MgCdCl4, sheet, on the lattice of MgZnCl4; GGA-PBE; calculated smallest direct gap: 4.274 eV
NaLaHf2O6 in P4/mmm, no. 123, at 6 GPa; PBE0@PBE; calculated smallest direct gap: 6.297 eV
PbCl2 (lead dichloride) in Fm-3m, no. 225, -1.5% uniaxial strain along [110]; GW (G₀W₀@PBEsol); calculated smallest direct gap: 5.041 eV [lab value: unstrained PbCl2 (orthorhombic, Pnma): band gap = 4.88 eV (298 K)]
Sr2TiSnO6 in P4/mmm, no. 123; GGA-PBE; calculated smallest direct gap: 2.266 eV
WTe2, sheet, -0.5% biaxial strain in its plane; HSEsol (remark: doubtful: the step to a band edge, which was taken from another method's bands, may not hold here); calculated smallest direct gap: 1.810 eV
bismuthinite (Bi2S3) in Pnma, +2.4% biaxial strain in the (001) plane; HSE; calculated smallest direct gap: 1.976 eV [lab value: Bi2S3 (Pnma): smallest direct gap = 1.7 eV (electrodeposited film)]
SrAlSiH in P3m1, no. 156, on the lattice of SrAlGeH; GW (G₀W₀@PBE); calculated smallest direct gap: 1.661 eV
zincblende gallium(III) arsenide; GW (G₀W₀@PBE); calculated smallest direct gap: 0.961 eV [lab value: band gap = 1.43 eV (sphalerite, at Γ)]
rutile (titania), +1.2% biaxial strain in the (001) plane; HSE03; calculated smallest direct gap: 3.100 eV [lab value: unstrained TiO2 (rutile, P42/mnm): smallest direct gap = 3.2 eV]
pyrochlore lanthanum dititanate; HSE; calculated smallest direct gap: 4.319 eV [lab value: La2Ti2O7 (monoclinic perovskite, P21): band gap = 3.8 eV]
GaAlN2 in P3m1, no. 156; GW (G₀W₀@PBE); calculated smallest direct gap: 4.061 eV
Sn3Ge3Si6N16 in P1, no. 1, -2.25% biaxial strain in the (010) plane, other dimensions held; r²SCAN; calculated smallest direct gap: 3.489 eV
Cd2SeTe in P-4m2; optB88-vdW; calculated smallest direct gap: 0.280 eV
HfTiO4 (hafnium titanate) in P2_12_12, no. 18, +3% shear strain between [100] and [010]; r²SCAN; calculated smallest direct gap: 3.128 eV
InAl2As2Sb in Imm2, on the lattice of GaAl2As2Sb; HSE06@PBE; calculated smallest direct gap: 1.209 eV
Ge3Si13 in Cm, no. 8, +1.6% biaxial strain in the (001) plane; HSE06@PBE; calculated smallest direct gap: 1.399 eV